Computed values

Task: estimate the TASK result for LaScV<sub>2</sub>O<sub>8</sub> (#119) (remark: doubtful).
Answer: hole mass (harmonic mean over directions) 1.533 m_e

Task: estimate the WC result for a (110) film of LuCd (approximately 13 Å thick, with Pd on the outermost Cd sites).
Answer: density of states within about 0.2 eV of the Fermi level 0.695 states/eV per atom

Q: What does r2SCAN give for Sc substituting for Ti in TiS (#187) (on 1 of 18 sublattice sites)?
A: The density of states within about 0.4 eV of the Fermi level is 0.387 states/eV per atom.

Task: estimate the LDA result for a (10-11)-oriented Fe<sub>4</sub>Ni surface (#166) (4.2 Å thick layer).
Answer: work function 4.41 eV

Task: estimate the PBEsol result for MgB<sub>2</sub>S<sub>4</sub> (#87).
Answer: formation energy -0.68 eV per atom

Q: What does PBEsol give for Se substituting for S in Ag<sub>3</sub>SF<sub>2</sub> (#12) (on 1 of 5 sublattice sites)?
A: The substitution energy is 0.06 eV.

Task: estimate the r2SCAN result for a (0001)-oriented InSnBr<sub>3</sub> surface (#148) (14.2 Å thick layer).
Answer: electron affinity 2.69 eV

Task: estimate the HSE06 result for a (100) film of CoGe<sub>2</sub> (approximately 7 Å thick, with Ni on the outermost Co sites).
Answer: density of states within about 0.2 eV of the Fermi level 0.361 states/eV per atom

Task: estimate the r2SCAN result for Ac<sub>4</sub>Cd<sub>4</sub>AsP<sub>3</sub>O<sub>4</sub> (#107).
Answer: mean electron effective mass 0.28 electron masses

Task: estimate the HSE06 result for Ti<sub>3</sub>Co<sub>2</sub>Si<sub>3</sub> (#63).
Answer: density of states within about 0.4 eV of the Fermi level 0.479 states/eV per atom

Task: estimate the Hartree-Fock result for Lu substituting for Nb in ferroelectric LiNbO3 (R3c) (1 in 8).
Answer: net spin moment of the cell 2 μB and largest spin moment on one atom 0.885 μB

Task: estimate the r²SCAN+rVV10 result for a (10-10)-oriented Mg<sub>3</sub>ZnAl<sub>3</sub>Ge<sub>2</sub> surface (#189) (5.8 Å thick layer).
Answer: density of states within about 0.2 eV of the Fermi level 0.511 states/eV per atom

Q: What does PBEsol give for HfZr4In (P2/m)?
A: The elastic Debye temperature is 251.6 K.

Q: What does HSE06 give for neutral interstitial Ge in Ge<sub>3</sub>Si<sub>2</sub> (#44) (supercell of 30 atoms)?
A: The calculated widest gap near the Fermi level is 0.682 eV.
In the lab, Si0.4Ge0.6 (alloy, amorphous) shows an optical gap of 1.41 eV (film, hydrogenated alloy).

Task: estimate the r2SCAN result for Ir substituting for Pb (6-fold site) in red lead (Pb<sub>3</sub>O<sub>4</sub>) (on 1 of 12 sublattice sites).
Answer: lattice constant a 8.830 Å, lattice constant c 6.566 Å, mean distance from the doped site to its 6 nearest neighbours 2.005 Å and change in volume per atom -2.583 %

Q: What does PET-MAD-S 1.6 (machine-learned potential) give for Mg substituting for In (site 3 of 3) in In3N2P (Cmc21) (1 in 12)?
A: The substitution energy is -0.53 eV.

Task: estimate the HSE06 result for a (1 0 0)-oriented BaCo<sub>2</sub>Ga<sub>5</sub> surface (#71) (10.1 Å thick layer).
Answer: work function 3.98 eV

Q: What does HSE06 give for a (11-20)-oriented NbAu<sub>2</sub>Ag surface (#160) (8.7 Å thick layer)?
A: The density of states within about 0.2 eV of the Fermi level is 0.466 states/eV per atom.

Task: estimate the HSE06 result for AlGa<sub>2</sub>PAs<sub>2</sub> (#12).
Answer: volume 18.0 Å³ per atom

Q: What does PBEsol give for Ga3Al4N3As4 (Imm2)?
A: The formation energy is -0.34 eV per atom.

Task: estimate the PBEsol result for the (110) surface of TiPt (P4/mmm) (13.8 Å film).
Answer: surface energy 2.45 J/m²

Task: estimate the PBEsol result for a neutral Ni vacancy (8-fold site) in LaNi4Au (P-6m2) (36-atom cell).
Answer: mean outward shift of the defect site's first shell of neighbours 0.016 Å and largest shift of a host atom 0.150 Å

Q: What does r²SCAN+SOC give for As substituting for Si (site 2 of 3) in VNi<sub>2</sub>Si<sub>3</sub> (#160) (on 1 of 12 sublattice sites)?
A: The density of states within about 0.4 eV of the Fermi level is 0.501 states/eV per atom.

Q: What does HSE06 give for a (0 1 0)-oriented CsRbPb<sub>2</sub>Bi<sub>2</sub> surface (#44) (10.5 Å thick layer)?
A: The mean distance to the nearest neighbour is 3.386 Å, the distance between the film's outermost nuclei is 10.43 Å and the shortest distance between two atoms is 3.028 Å.

Task: estimate the TPSS result for tetragonal perovskite CsSrCl<sub>3</sub>.
Answer: volume 36.9 Å³ per atom

Task: estimate the HSE06 result for the (001) surface of PtPd8 (I4/mmm) (7.8 Å film) (remark: doubtful: it includes the strain energy of another functional's geometry).
Answer: surface energy 1.53 J/m²

Q: What does PBEsol give for a (10-10)-oriented TiNi<sub>2</sub> surface (#194) (4.1 Å thick layer)?
A: The surface energy is 2.40 J/m².

Q: What does optPBE-vdW give for a neutral vacancy on the Al sublattice (next to 6 Al, 2 Cu and 4 Mo) in Mo<sub>4</sub>NiCuAl<sub>10</sub> (#47) (32 atoms per supercell, pure elements as reference) (remark: doubtful: it includes the strain energy of another functional's geometry)?
A: The formation energy is 2.70 eV.

Q: What does HSE06 give for N substituting for O (next to 2 Bi and 2 In) in In<sub>2</sub>BiO<sub>5</sub> (#15) (on 1 of 20 sublattice sites)?
A: The substitution energy is 3.06 eV.

Task: estimate the r²SCAN+SOC result for a (1 1 0)-oriented Mg<sub>3</sub>IrAu<sub>2</sub> surface (#123) (6.6 Å thick layer) (remark: doubtful: it includes the strain energy of another functional's geometry).
Answer: surface energy 1.29 J/m²

Q: What does HSE03 give for a neutral vacancy on the Mo sublattice (site 1 of 2) in HfNbMo<sub>2</sub>N<sub>4</sub> (#156) (supercell of 32 atoms)?
A: The density of states within about 0.4 eV of the Fermi level is 0.338 states/eV per atom.

Q: What does r²SCAN+SOC give for W substituting for Sc in ScZrN2 (P4/mmm) (10% W)?
A: The density of states within about 0.4 eV of the Fermi level is 0.245 states/eV per atom.